SevenNet-l3i5 (machine-learned potential) predicts that Ba3TaTi2O9 [P4/mmm] (-4.5% uniaxial strain along [100]) has an energy relative to the unstrained cell of 22.43 meV/atom and a uniaxial stress, positive in tension of -12.06 GPa.
MACE-MPA-0 (machine-learned potential) predicts that orthorhombic ZrV4N5 [Immm] (-1.2% uniaxial strain along [100]) has an energy relative to the unstrained cell of 0.930 meV/atom and a uniaxial stress, positive in tension of -2.661 GPa.
PBE gives trigonal GaB5N5P [P3m1] (+1.2% biaxial strain in the (0001) plane) an energy relative to the unstrained cell of 3.798 meV/atom and a mean in-plane stress, positive in tension of 6.858 GPa.
GFN1-xTB (tight binding) gives trigonal In2Ga5AlP8 [P3m1] (+1% uniaxial strain along [1-100]) an energy relative to the unstrained cell of 0.681 meV/atom and a uniaxial stress, positive in tension of 0.949 GPa.
rigid-ion Morse (force field) gives tetragonal Sr2TiSnO6 [P4/mmm] (+1.12% shear strain between [001] and [100]) an energy relative to the unstrained cell of 0.519 meV/atom and a shear stress of 1.162 GPa.
PBEsol predicts that Na4SeSO8 [F222] (-2.4% uniaxial strain along [100]) has an energy relative to the unstrained cell of 1.514 meV/atom and a uniaxial stress, positive in tension of -1.540 GPa.
Tersoff (force field) gives hexagonal SiO2 [P6_322] (+2.4% biaxial strain in the (0001) plane) an energy relative to the unstrained cell of 7.272 meV/atom and a mean in-plane stress, positive in tension of 3.007 GPa.
PET-OMat-S (machine-learned potential) predicts that orthorhombic Hf2TiN3 [Immm] (-1.6% biaxial strain in the (001) plane) has an energy relative to the unstrained cell of 8.945 meV/atom and a mean in-plane stress, positive in tension of -8.245 GPa.
PBE+D3(BJ) gives trigonal Se [P3221] (+1.6% biaxial strain in the (10-10) plane) an energy relative to the unstrained cell of 2.185 meV/atom and a mean in-plane stress, positive in tension of 1.074 GPa.
MACE-MPA-0 (machine-learned potential) predicts that orthorhombic ordered Sn0.3Ge0.3Si0.4 [Imm2] (+1.5% biaxial strain in the (001) plane) has an energy relative to the unstrained cell of 2.446 meV/atom and a mean in-plane stress, positive in tension of 1.013 GPa.
PBE predicts that Ge3Si [P-6m2] (-1% uniaxial strain along [0001]) has an energy relative to the unstrained cell of 1.089 meV/atom and a uniaxial stress, positive in tension of -1.493 GPa.
PBE predicts that hexagonal Ga2ScN3 [P6_3mc] (+2.4% uniaxial strain along [11-20], other dimensions held) has an energy relative to the unstrained cell of 5.870 meV/atom and a uniaxial stress, positive in tension of 6.016 GPa.
PET-OMat-S (machine-learned potential) gives AuCu3-type ScIn3 [Pm-3m] (-3.6% uniaxial strain along [111]) an energy relative to the unstrained cell of 5.625 meV/atom and a uniaxial stress, positive in tension of -2.179 GPa.
PET-OMat-S+D3(BJ) (machine-learned potential) predicts that SnSSe [Cm] (+1% biaxial strain in the (001) plane) has an energy relative to the unstrained cell of 1.082 meV/atom and a mean in-plane stress, positive in tension of 0.682 GPa.
SevenNet-0 (machine-learned potential) gives monoclinic TaWMoSi6 [Cm] (+3% shear strain between [100] and [010]) an energy relative to the unstrained cell of 2.136 meV/atom and a shear stress of 1.667 GPa.
EAM (force field) gives FePtNi6 [Pmm2] (+1% biaxial strain in the (010) plane) an energy relative to the unstrained cell of 1.993 meV/atom and a mean in-plane stress, positive in tension of 2.888 GPa.